Simulation summary

gaseous Si(CH2SiMe3)(OMe)3, name: trimethoxy(trimethylsilylmethyl)silane by G0W0@ωB97X-D3(BJ)//ωB97X-D3(BJ) (remark: not checked against measurements) => electron binding energy of occupied level 21, numbered downward from the highest with degenerate levels taken together 21.8 eV, electron binding energy of occupied level 22, numbered downward from the highest with degenerate levels taken together 21.8 eV, electron binding energy of occupied level 23, numbered downward from the highest with degenerate levels taken together 22.3 eV, electron binding energy of occupied level 24, numbered downward from the highest with degenerate levels taken together 22.7 eV, electron binding energy of occupied level 25, numbered downward from the highest with degenerate levels taken together 23.0 eV, electron binding energy of occupied level 26, numbered downward from the highest with degenerate levels taken together 30.8 eV